First-principles data

Compound & Space group & System & Method & Remark & Result \\
\hline
AlB$_3$N$_2$P$_2$ & Imm2, orthorhombic & - & PET-OMat-S (machine-learned potential) & - & cell volume per atom 14.7 Å³/atom \\
AgHf$_2$Sb$_3$ & P$\bar{4}$m2, tetragonal & - & GGA-PBE & doubtful: the average over energy may be far from the value at the Fermi level itself, and can even change the other way & DOS within ~0.4 eV of E$_F$ 0.461 states/eV per atom \\
Ir$_3$Pt & Pmmn, orthorhombic & (010) face, thickness t = 3.8 Å & PET-OMAD-S (machine-learned potential) & - & E$_{surf}$ 2.75 J m-2 \\
WGe2 & I4/mmm & (110) surface, 11.7 Å film & RPBE & - & work function φ 4.03 eV \\